Simulation summary

crystal, case, theory, remark, ground-state QTAIM charge of N [e], spread of initial-state N 1s binding-energy shifts over like sites (maximum minus minimum) [eV]
"Si(100)-(2×1), with one OH and one H on each dimer, and every OH on the same side of the row", "N atom (in C12H31MoN4; bonded to C and Mo; one of 2 alike) of reacted Mo(NtBu)2(NMe2)2 (turned into C12H31MoN4 (with H from the slab, on O)), coverage 0.42 per nm²", r²SCAN on r²SCAN+rVV10 geometries, "the surface is metastable, as it has a lower form; other products may be lower", -1.12, 0.18